When cubic trihafnium tetranitride [I-43d, cubic] is calculated with PBEsol (remark: without LO-TO splitting), the top optical phonon is 679 cm-1.
We ran SG4 on Sn2CdBeSbAs3 [Cm, monoclinic] (remark: without LO-TO splitting) and found that its top optical phonon is 507 cm-1.
We ran LDA on AgZn3 [Cmmm, orthorhombic] (lattice fixed to that of Cd3Ag) (remark: without LO-TO splitting) and found that its top optical phonon is 116 cm-1.
When CdCu2SiSSe3 [Cm, monoclinic] (uniaxially strained by +1.6% along [100]) is calculated with PBE0 (remark: without LO-TO splitting), the top optical phonon is 475 cm-1.
We ran PBEsol on K2HfCl2I4 [C2/m] (-2.4% uniaxial strain along [001]) (remark: without LO-TO splitting) and found that its top optical phonon is 290 cm-1.
When TaAsO5 [P4/nmm, tetragonal] (-3.6% [110] uniaxial strain, lateral dimensions fixed) is calculated with r²SCAN (remark: without LO-TO splitting), the top optical phonon is 1062 cm-1.
When InFrSe2 [R-3m, rhombohedral] is calculated with PET-MAD-S 1.6+D3(BJ) (machine-learned potential) (remark: without LO-TO splitting), the top optical phonon is 187 cm-1.
We ran MACE-MPA-0 (machine-learned potential) on LaPt2Sn2 [I4/mmm] (remark: without LO-TO splitting) and found that its top optical phonon is 162 cm-1.
We ran r²SCAN on Zn2SbN3 (zinc antimony nitride) [Cmc21, orthorhombic] (lattice fixed to that of Zn2PN3) (remark: without LO-TO splitting) and found that its top optical phonon is 879 cm-1.
When wurtz-stannite CdAg2SiS4 (-0.8% (010) biaxial strain) is calculated with PET-OMAD-S+D3(BJ) (machine-learned potential) (remark: without LO-TO splitting), the top optical phonon is 532 cm-1.
When Zn3MgNa2K2P4 [Fmm2, orthorhombic] (+3% [100] uniaxial strain, lateral dimensions fixed) is calculated with PBEsol (remark: without LO-TO splitting), the top optical phonon is 336 cm-1.
We ran PBEsol on CoZr2Si2 [C2/m, monoclinic] (-3% [100] uniaxial strain, lateral dimensions fixed) (remark: without LO-TO splitting) and found that its top optical phonon is 444 cm-1.
We ran LDA on InGeTe2 [R-3m] (-0.5% uniaxial strain along [1-100]) (remark: without LO-TO splitting) and found that its top optical phonon is 150 cm-1.
When ordered PbSe0.8Te0.2 [C2/m, monoclinic] (+1.5% [001] uniaxial strain, lateral dimensions fixed) is calculated with SevenNet-0 (machine-learned potential) (remark: without LO-TO splitting), the top optical phonon is 120 cm-1.
We ran r²SCAN on RhIr [P-6m2, hexagonal] (remark: without LO-TO splitting) and found that its top optical phonon is 225 cm-1.
When vacancy-ordered double perovskite cesium hexabromohafnate is calculated with PBEsol (remark: without LO-TO splitting), the top optical phonon is 198 cm-1.
We ran PBEsol on Cu2S3 [Fdd2] (remark: without LO-TO splitting) and found that its top optical phonon is 340 cm-1.
When AlZn [R-3m, rhombohedral] is calculated with MACE-MPA-0 (machine-learned potential) (remark: without LO-TO splitting), the top optical phonon is 235 cm-1.
When SnCd4GeO8 [C2/m, monoclinic] is calculated with r²SCAN+D3(BJ) (remark: without LO-TO splitting), the top optical phonon is 646 cm-1.
We ran PET-OMat-S (machine-learned potential) on ordered CdS0.25Te0.75 [C2/m, monoclinic] (remark: without LO-TO splitting) and found that its top optical phonon is 164 cm-1.
When ScKTe2 [P63/mmc, hexagonal] is calculated with LDA (remark: without LO-TO splitting), the top optical phonon is 252 cm-1.
When NbRh [P2/m] is calculated with r²SCAN (remark: without LO-TO splitting), the top optical phonon is 206 cm-1.
We ran SevenNet-0 (machine-learned potential) on BNbO4 [F-43m, cubic] (remark: without LO-TO splitting) and found that its top optical phonon is 1131 cm-1.
When Ag2La2O5 [C2/m, monoclinic] (-1.5% (100) biaxial strain) is calculated with r²SCAN (remark: without LO-TO splitting), the top optical phonon is 565 cm-1.
We ran PBEsol on Ta2Ni2Sn [Cmmm] (remark: without LO-TO splitting) and found that its top optical phonon is 303 cm-1.
When BaSi6N8O [Imm2] (-1.2% biaxial strain in the (001) plane) is calculated with PBEsol (remark: without LO-TO splitting), the top optical phonon is 1152 cm-1.
When ordered In0.25Al0.75Se [P63mc, hexagonal] (lattice fixed to that of InAl3Te4) is calculated with rVV10 (remark: without LO-TO splitting), the top optical phonon is 390 cm-1.
When SnGe2Te3 [Cm, monoclinic] is calculated with r²SCAN (remark: without LO-TO splitting), the top optical phonon is 151 cm-1.
When CdBeSeTe [Pmm2, orthorhombic] (+0.5% (100) biaxial strain) is calculated with HSE06 (remark: without LO-TO splitting), the top optical phonon is 467 cm-1.
When Ag5Sr [F-43m, cubic] (under an applied pressure of 2 GPa) is calculated with HSE06 (remark: without LO-TO splitting), the top optical phonon is 216 cm-1.
We ran PBEsol on Zn6TaSc2 [P6/mmm, hexagonal] (remark: without LO-TO splitting) and found that its top optical phonon is 256 cm-1.
When Sn2PtSrSi [I4mm, tetragonal] (lattice fixed to that of BaPtSn2Si) is calculated with HSE06 (remark: without LO-TO splitting), the top optical phonon is 338 cm-1.